Computed values

Formula	Space group	System	Method	Remark	Result
4H-SiC	P6_3mc, hexagonal	arsenic replacing silicon adjacent to vanadium replacing silicon, 4H polytype, charge +1, spin 1/2, on the hexagonal site of Si and the quasi-cubic site of Si, about Cs symmetry, nucleus: Si with 4 C at 1.87 to 1.89 Å, 3.11 Å from the atom with the most spin, mean of 2 alike	r2SCAN on HSE06 geometries	-	Voronoi spin population of the atom 0.005 electrons
β-Ga2O3	-	iron-lithium pair (Fe_Ga–Li_i), charge +1, spin 5/2, on the Ga site with 6 O at a mean 2.00 Å, about C1 symmetry, nucleus: Fe with 6 O at 1.94 to 2.15 Å, part of the defect and with the most spin	HSE	-	Voronoi spin population of the atom 4.317 electrons; site-projected net spin of s character (PAW sphere) 0.013 electrons; integrated p spin density inside the atomic PAW sphere 0.020 electrons; d contribution to the site's PAW-sphere spin magnetisation 4.245 electrons
AlN	-	boron-scandium pair (B_Al–Sc_Al), charge -1, spin 1/2, about C1 symmetry, nucleus: Sc with 5 N at 2.08 to 2.86 Å, part of the defect and with the most spin	r2SCAN on HSE06 geometries	-	Voronoi spin population of the atom 0.326 electrons
rutile SnO2	P4_2/mnm, tetragonal	rhodium replacing tin, charge +1, spin 1, about D2h symmetry, nucleus: O with 1 Rh at 1.95 Å and 2 Sn at 2.14 Å, 1.95 Å from the atom with the most spin, mean of 2 alike	r2SCAN on HSE06 geometries	-	Voronoi spin population of the atom 0.153 electrons
Ge	-	manganese at an interstitial site, at the measured lattice, charge +1, spin 2, about C3v symmetry, nucleus: Ge with 4 Ge at 2.45 to 2.53 Å and 1 Mn at 2.46 Å, 2.46 Å from the atom with the most spin	HSE	-	Voronoi spin population of the atom 0.002 electrons; site-projected net spin of s character (PAW sphere) -0.010 electrons; d contribution to the site's PAW-sphere spin magnetisation -0.004 electrons
monoclinic HfO2	P21/c	S on O's site next to Y on Hf's site, charge 0, spin 1/2, on the O site with 3 Hf at a mean 2.08 Å, about C1 symmetry, nucleus: Hf with 6 O at 2.05 to 2.24 Å and 1 S at 2.44 Å, 2.44 Å from the atom with the most spin	r2SCAN on HSE06 geometries	this charge is never the stable one	Voronoi spin population of the atom 0.012 electrons
tetragonal SrTiO3	-	ruthenium replacing titanium, charge +1, spin 3/2, about C1 symmetry, nucleus: Ru with 6 O at 1.90 to 1.96 Å, part of the defect and with the most spin	r2SCAN on HSE06 geometries	some of the distortion may be the host's own	Voronoi spin population of the atom 1.910 electrons
zinc-blende InP	F-43m	In on P's site, charge +3, spin 1/2, about Cs symmetry, nucleus: P with 4 In at 2.49 to 2.57 Å, 4.51 Å from the atom with the most spin, mean of 2 alike	r2SCAN on HSE06 geometries	this charge is never the stable one	Voronoi spin population of the atom 0.050 electrons
Si	-	selenium-zinc pair (Se_Si–Zn_Si), charge +1, spin 1/2, about Cs symmetry, nucleus: Si with 3 Si at 2.32 to 2.35 Å and 1 Zn at 2.40 Å, with the most spin, mean of 2 alike	PBEsol on HSE06 geometries	probably depends on the cell's size	Voronoi spin population of the atom 0.090 electrons
cubic diamond (C)	-	aluminum–vacancy pair (Al_C–V_C), charge 0, spin 1/2, about Cs symmetry, nucleus: C with 3 C at 1.51 to 1.53 Å and 1 Al at 1.98 Å, 4.04 Å from the atom with the most spin	r2SCAN on HSE06 geometries	-	Voronoi spin population of the atom 0.163 electrons
corundum (Al2O3)	-	lanthanum-lanthanum pair (La_Al–La_Al), charge -1, spin 1/2, about C1 symmetry, nucleus: La with 9 O at 2.17 to 3.02 Å, part of the defect, 3.29 Å from the atom with the most spin	DD-PBE0 on HSE06 geometries	-	Voronoi spin population of the atom 0.258 electrons
GaN	-	manganese-tin pair (Mn_Ga–Sn_Ga), charge +1, spin 2, about C1 symmetry, nucleus: Ga with 4 N at 1.94 to 1.95 Å, 3.18 Å from the atom with the most spin	HSE	-	Voronoi spin population of the atom 0.010 electrons; site-projected net spin of s character (PAW sphere) 0.004 electrons; integrated p spin density inside the atomic PAW sphere 0.007 electrons; d contribution to the site's PAW-sphere spin magnetisation 0.001 electrons
HfSiO4	I4_1/amd, tetragonal	fluorine-vacancy pair (F_O–V_O), charge -2, spin 1/2, about Cs symmetry, nucleus: Hf with 7 O at 2.20 to 2.72 Å and 1 Si at 2.51 Å, with the most spin	PBEsol on HSE06 geometries	-	Voronoi spin population of the atom 0.382 electrons
h-BN	P63/mmc	B on N's site next to Si on B's site, at the measured lattice, charge 0, spin 1/2, about Cs symmetry, nucleus: Si with 2 N at 1.66 Å and 1 B at 1.76 Å, part of the defect, 1.76 Å from the atom with the most spin	DD-PBE0 on HSE06 geometries	-	Voronoi spin population of the atom 0.119 electrons
ZrSiO4	I4_1/amd, tetragonal	oxygen divacancy (V_O–V_O), charge +1, spin 1/2, about C2v symmetry, nucleus: Zr with 6 O at 2.11 to 2.23 Å, 2.95 Å from the atom with the most spin	DD-PBE0 on HSE06 geometries	-	Voronoi spin population of the atom 0.147 electrons
monoclinic ZrO2	P21/c	Al on Zr's site next to Ta on Zr's site, charge -1, spin 1/2, about C1 symmetry, nucleus: Zr with 7 O at 2.04 to 2.28 Å, 3.4 Å from the atom with the most spin	r2SCAN on HSE06 geometries	-	Voronoi spin population of the atom 0.008 electrons
α-quartz SiO2	P3_221, trigonal	phosphorus-tin pair (P_Si–Sn_Si), charge 0, spin 1/2, about C1 symmetry, nucleus: Si with 4 O at 1.59 to 1.63 Å, 3.34 Å from the atom with the most spin	PBEsol on HSE06 geometries	-	Voronoi spin population of the atom 0.005 electrons
hexagonal La2O3	P-3m1, trigonal	copper replacing lanthanum, charge +1, spin 1/2, about C1 symmetry, nucleus: La with 7 O at 2.26 to 2.80 Å, 2.75 Å from the atom with the most spin	DD-PBE0 on HSE06 geometries	a lower, rearranged state exists	Voronoi spin population of the atom -0.005 electrons
GaP	-	platinum replacing gallium, charge -2, spin 1/2, about Cs symmetry, nucleus: P with 3 Ga at 2.31 to 2.33 Å and 1 Pt at 2.32 Å, 2.32 Å from the atom with the most spin, mean of 2 alike	DD-PBE0 on HSE06 geometries	-	Voronoi spin population of the atom 0.051 electrons
ordered Hf0.5Zr0.5O2	Pc, monoclinic	fluorine-lanthanum pair (F_O–La_Hf), polar orthorhombic phase, Hf and Zr in alternate (001) planes, charge -1, spin 1/2, on the O site with 1 Hf and 2 Zr at a mean 2.11 Å, about C1 symmetry, nucleus: La with 7 O at 2.21 to 2.82 Å and 1 F at 2.44 Å, part of the defect, 3.83 Å from the atom with the most spin	PBEsol on HSE06 geometries	-	Voronoi spin population of the atom 0.005 electrons
zinc blende Si0.5Ge0.5	F-43m, cubic	iridium replacing silicon, an ordered alloy, charge 0, spin 1/2, about C3v symmetry, nucleus: Si with 4 Ge at 2.40 Å, 7.78 Å from the atom with the most spin, mean of 3 alike	DD-PBE0 on HSE06 geometries	-	Voronoi spin population of the atom 0.010 electrons
ZnO	-	chromium replacing zinc, charge +1, spin 3/2, about Cs symmetry, nucleus: Cr with 4 O at 1.88 to 1.92 Å, part of the defect and with the most spin	r2SCAN on HSE06 geometries	-	Voronoi spin population of the atom 2.728 electrons
MgO	-	palladium replacing magnesium, charge -1, spin 1/2, about D4h symmetry, nucleus: Pd with 6 O at 2.24 to 2.38 Å, part of the defect and with the most spin	r2SCAN on HSE06 geometries	-	Voronoi spin population of the atom 0.752 electrons
sinoite (Si2N2O)	-	vanadium replacing silicon, charge -2, spin 3/2, about C1 symmetry, nucleus: Si with 1 O at 1.63 Å and 3 N at 1.63 to 1.75 Å, 3.06 Å from the atom with the most spin	PBEsol on HSE06 geometries	-	Voronoi spin population of the atom 0.020 electrons